First-principles data

Crystal; Space group; Case; Theory; Remark; Initial-state O 1s binding-energy shift from the perfect crystal (one atom 0.9 Å from the defect's centre) [eV]; Initial-state O 1s binding-energy shift from the perfect crystal (one atom 2.2 Å from the defect's centre) [eV]; Initial-state O 1s binding-energy shift from the perfect crystal (one atom 2.4 Å from the defect's centre) [eV]; Initial-state O 1s binding-energy shift from the perfect crystal (one atom 2.5 Å from the defect's centre) [eV]; Initial-state O 1s binding-energy shift from the perfect crystal (one atom 2.8 Å from the defect's centre) [eV]; Initial-state O 1s binding-energy shift from the perfect crystal (one atom 2.9 Å from the defect's centre) [eV]
monoclinic zirconium dioxide; P2_1/c, #14; complex formed by a substitutional Hf impurity at the Zr site and a substitutional Y impurity at the Zr site, q = -1; r2SCAN; such values missed their lab check; -0.37; -0.17; -0.44; -0.18; -0.17; -0.26